| Crystal | Symmetry | Method | Energy of formation [eV/atom] |
|---|---|---|---|
| Li3SbO4 | C2/m, monoclinic | r²SCAN | -2.01 |